Calculated properties

Sc8InS4 (scandium indium sulfide) (space group I4/m); PET-OMat-S (machine-learned potential); c11: 80.00 GPa; c12: 91.31 GPa; c13: 53.76 GPa; c33: 125.8 GPa; c44: 46.93 GPa
BaMnP (barium manganese phosphide) (space group P4/nmm); SevenNet-l3i5 (machine-learned potential) (remark: doubtful: it relaxed to a cell whose proportions differ from the given one's by over 8%); c11: 78.64 GPa; c12: 6.71 GPa; c13: 0.65 GPa; c33: 2.52 GPa; c44: -0.10 GPa